DFT results

When a surface Ge atom (bonded to 2 Si and Ge; level with the surface's top heavy atom; one of 2 alike) of (100)-oriented Si0.5Ge0.5 with a bare surface (tilted dimers, p(2×2) superstructure) is calculated with r²SCAN ΔSCF on r²SCAN+rVV10 geometries (remark: one random arrangement of the alloy; a 3p hole stands in for the 3d one), the germanium 3d5/2 ionisation energy referred to the vacuum level and calibrated against one measured line is 33.38 eV, the Ge 3d5/2 binding energy shift relative to the substrate peak is -0.54 eV, the initial-state contribution to the Ge 3d5/2 core-level shift relative to the substrate peak is -0.55 eV and the Ge 3d5/2 final-state shift vs. the substrate line is 0.01 eV.

When the gas-phase dissociative ionization e⁻ + Mo(C2Me2)(CO)4 → Mo(C2Me2)(CO)3 + CO⁺ + 2 e⁻ (C2Me2: 2-butyne) is calculated with r²SCAN-D4//ωB97X-D3(BJ) (remark: not checked against measurements), the reaction threshold energy from thermochemistry at 0 K is 15.61 eV.

When BCl3(ads) on surface-fluorinated monoclinic-phase ZrO2(-111) with 18.0 F per 100 Å² (coverage 0.75 per nm², intact) is calculated with RPBE-D3//r²SCAN+rVV10 (remark: not checked against measurements; the surface is metastable, as it has a lower form; a bond of the surface opens), the ΔE_ads (negative means binding) is 0.43 eV.

When the electron-attachment-induced fragmentation of vapor-phase AlCl2(NiPr2) into AlCl(NiPr2)⁻ and neutral Cl is calculated with B2GP-PLYP-D3(BJ)//ωB97X-D3(BJ) (remark: not checked against measurements), the reaction threshold energy from thermochemistry at 0 K is 3.42 eV.

When a Ga atom (bonded to 4 O at 1.82 to 1.93 Å) in amorphous oxide with a metal composition of In:Ga:Zn = 3:1:2 (defect-free, quenched sample 2) is calculated with HSE06 on r²SCAN geometries (remark: such values missed their lab check; a learned potential made the glass), the C_Q (e²qQ/h) of ⁷¹Ga is 22.3 MHz.

We ran scalar-relativistic MP2 on a single gas-phase pair of neutral Al and V atoms (lowest electronic state found, relative to the separate atoms) (remark: not checked against measurements) and found that its pair interaction energy at an interatomic distance of 0.45 Å is 876.9 eV, its pair interaction energy at an interatomic distance of 0.5 Å is 646.2 eV, its pair interaction energy at an interatomic distance of 0.6 Å is 380.6 eV, its pair interaction energy at an interatomic distance of 0.7 Å is 244.9 eV, its pair interaction energy at an interatomic distance of 0.8 Å is 162.7 eV and its pair interaction energy at an interatomic distance of 0.9 Å is 106.0 eV.

We ran r²SCAN+rVV10 on rescaled rev-vdW-DF2 geometries on subsurface interstitial O under the Ni-terminated δ-Ni2Si(100) surface (axes b < a < c, the most weakly bound atom of an adsorbed layer of 9.6 O atoms/nm² (5 per cell), with the others left on the surface, most stable site up to 2.15 Å deep) (remark: the same calculation in rev-vdW-DF2 missed its lab check on pure metals; a host atom moved far off its site; metastable, as a structure with a displaced host atom lies lower; reference state: metastable, as a structure with another adatom moved lies lower) and found that its relative energy (on-surface oxygen taken as zero) is 0.52 eV.

When the gas-phase ion-pair formation e⁻ + RhMeF → RhF⁻ + CH3⁺ + e⁻ is calculated with ωB97M-V//ωB97X-D3(BJ) (remark: not checked against measurements; a ground state's spin is unsure), the reaction threshold energy from thermochemistry at 0 K is 10.75 eV.

We ran r²SCAN on a Ga atom (bonded to 5 O at 1.84 to 2.18 Å) in amorphous oxide with a metal composition of In:Ga:Zn = 2:3:1 (defect-free, quenched sample 1) (remark: such values missed their lab check; a learned potential made the glass) and found that its C_Q (e²qQ/h) of ⁷¹Ga is -17.0 MHz and its η (EFG) is 0.05.

When a Pd_Ti center in rutile TiO2 is calculated with HSE06 (remark: less sure for a partly filled d or f shell; a charge may not be stable; a lower state may be missing; the host's gap is unsure), the (-2/-4) CTL above the VBM is 3.17 eV and the (-2/-4) CTL below the CBM is 0.23 eV.

When a Ti_Ga center in β-Ga2O3 in #12 (octahedral Ga site, charge +1, no free-carrier scattering, 1e20 defects/cm³) is calculated with r²SCAN + T-matrix and Boltzmann transport (remark: this method missed its lab check on dopants that give free carriers; the defect's scattering is probably a little low; the change in the bonds probably reaches beyond the atoms calculated), the avg. phonon-defect relaxation rate 1/τ_def (f = 1.5 THz) is 0.32 ns⁻¹, the avg. phonon-defect relaxation rate 1/τ_def (f = 2 THz) is 1.3 ns⁻¹, the avg. phonon-defect relaxation rate 1/τ_def (f = 3 THz) is 6.5 ns⁻¹, the avg. phonon-defect relaxation rate 1/τ_def (f = 4 THz) is 28 ns⁻¹ and the avg. phonon-defect relaxation rate 1/τ_def (f = 6 THz) is 28 ns⁻¹.

We ran r²SCAN+rVV10 on the etch step (*O)SiF3 + CF4(g) → *OCF3 + SiF4(g) (CF4 breaking the last Si-O back bond; once the site has reacted with 1 HF) on hydroxylated α-quartz SiO2(0001) (9.7 geminal silanols/nm²) (1.44 nm² cell) and found that its slab valence band maximum (VBM) including surface states, relative to vacuum, before reaction is -8.18 eV, its slab conduction band minimum (CBM) including surface states, relative to vacuum, before reaction is -1.93 eV, its highest occupied energy level of the slab relative to vacuum after the reaction step and removal of any gaseous product is -8.04 eV and its E_LUMO − E_vac of the slab (after the step, any gaseous product desorbed) is -1.77 eV.

We ran HSE06 on r²SCAN geometries on an O atom (bonded to 1 In, 1 Ga and 2 Zn; 3.94 Å from the defect) at an O vacancy holding one H (charge -1; as H on metal; the missing O was bonded to 1 In, 2 Ga and 1 Zn; nearest metals Ga at 2.0 Å, Zn at 2.0 Å, Ga at 2.2 Å, In at 2.4 Å and Zn at 3.3 Å) in amorphous InGaZnO4 (remark: such values missed their lab check; a learned potential made the glass; it may ionize in a larger cell; metals trap two of the electrons, and in HSE06 such forms are almost never as stable as charge +1) and found that its nuclear quadrupole coupling constant C_Q of ¹⁷O is -2.00 MHz.

We ran harmonic transition-state theory on r²SCAN+rVV10//rev-vdW-DF2 on the reaction WO2F* → WOF* + O* on Si-terminated tetragonal WSi2(112) (remark: the same calculation in rev-vdW-DF2 missed its lab check on barriers; the saddle has no imaginary mode on a rigid slab; the surface itself rearranges; the barrier may be too low, as DFT didn't follow the whole path) and found that its log10 of the forward rate coefficient in s⁻¹ at 200 °C is -0.4, its log10 of the forward rate coefficient in s⁻¹ at 300 °C is 1.9 and its log10 of the forward rate coefficient in s⁻¹ at 400 °C is 3.5.

We ran RPBE//rev-vdW-DF2 on RhCl(PF3)2(ads) → Rh(PF3)2(ads) + Cl(ads) on the Rh(211) surface (remark: it probably has a faster way to split) and found that its ETS relative to the gas-phase reactant is -2.19 eV.

We ran optB88-vdW on rev-vdW-DF2 geometries on an ordered monolayer of C6H6O (R-OH → RO* + H*, R = phenyl, H* on a surface anion) on uncoated Cu2O(111) substrate (3.23 molecules per nm², 1 per cell) (remark: this kind of calculation missed its lab check; such changes were mostly too negative; a non-stoichiometric surface may be more stable; includes a rearrangement of the surface) and found that its ΔWF upon coating (vacuum-level offset, band bending not included) is -0.20 eV.

When the step ZnCl(ad) + H(ad) → HCl(ad) + Zn(ad) on the Cu (111) facet is calculated with optB88-vdW//rev-vdW-DF2 (remark: this method puts whole depositions too far uphill), the reaction energy with each species adsorbed separately is 1.25 eV.

When cleavage of CH3NH* into CH3* and NH* on MnP-type RhSi(011) terminated by Si (axis convention b < a < c) is calculated with r²SCAN+rVV10//rev-vdW-DF2 (remark: the same calculation in rev-vdW-DF2 missed its lab check), the forward activation barrier from the adsorbed reactant is 2.91 eV.

When an H atom (neighbours Ga at 1.57 Å (which has 3 O); nearest O at 2.48 and 2.65 Å) at an O vacancy holding one H (charge -1; as H on metal; the missing O was bonded to 1 In and 3 Ga; nearest metals Ga at 1.8 Å, Ga at 2.2 Å, In at 2.2 Å, Ga at 2.4 Å and Ga at 3.0 Å) in amorphous In-Ga-Zn oxide (In:Ga:Zn = 1:3:2) is calculated with LAK on r²SCAN geometries (remark: such values missed their lab check, which had only other elements; a learned potential made the glass; metals trap two of the electrons, and in HSE06 such forms are almost never as stable as charge +1; includes a lasting rearrangement of the glass), the NQCC C_Q for ²H is 0.077 MHz and the η (EFG) is 0.06.

When the gas-phase dissociation iPrCp⁻ → C5H4⁻ (SMILES [C]1C=CC=C1) + iPr (parent molecule: isopropylcyclopentadienyl radical) is calculated with ωB97M-V//ωB97X-D3(BJ) (remark: not checked against measurements), the E_diss at 0 K is 4.36 eV.

We ran ωB97M-V//ωB97X-D3(BJ) on gaseous PhCOOH (name: benzoic acid) and found that its C 2p character of the excess-electron orbital in the relaxed anion is 80 %, its O 2p character of the excess-electron orbital in the relaxed anion is 15 %, its excess-electron MO fraction outside the free atoms' occupied AO shells (optimized anion) is 5 % and its √⟨r²⟩ of the excess-electron orbital at the anion's equilibrium structure is 2.4 Å.

We ran scalar-relativistic r²SCAN on a single gas-phase pair of neutral Re and Hg atoms (lowest electronic state found, classical scattering by the repulsive part of the potential, Hg striking Re at rest, by laboratory energy) (remark: not checked against measurements) and found that its nuclear stopping power per unit atomic number density at 208 eV is 601 eV Å², its nuclear stopping power per unit atomic number density at 623 eV is 1180 eV Å², its nuclear stopping power per unit atomic number density at 2077 eV is 2350 eV Å² and its nuclear stopping power per unit atomic number density at 6232 eV is 4140 eV Å².

We ran HSE06 + Boltzmann transport with a constant relaxation time on CaHgPb in P63/mmc (r2SCAN structure) (remark: the same calculation in r2SCAN missed its lab check on Hall coefficients for a constant mean free path) and found that its ordinary Hall coefficient R0 at 295 K in a weak field parallel to a (negative for electron-like carriers) is -4.62 ×10⁻¹⁰ m³/C, its low-field ordinary Hall coeff. (295 K, B ∥ c, n-type negative) is -6.50 ×10⁻¹⁰ m³/C and its direction-averaged ordinary low-field Hall coefficient RH at 295 K (negative for electrons) is -5.25 ×10⁻¹⁰ m³/C.

We ran LDA on Ce-doped polar orthorhombic Hf0.5Zr0.5O2 (Pca2₁) with Ce on 6.25% of cation sites ((111) film at -3% biaxial strain, one quasi-random Hf15Zr15Ce2O64 cell, uniform polarization reversal with oxygen crossing the cation planes, through Pbcm) (remark: not checked against measurements) and found that its energy barrier to polarisation reversal, ΔEb is 113.8 meV per formula unit, its total energy change on polarization reversal with the dopant configuration frozen is 9.5 meV per formula unit and its ferroelectric polarization Ps along c, half of the total reversal 2P_s is 66.3 μC/cm2.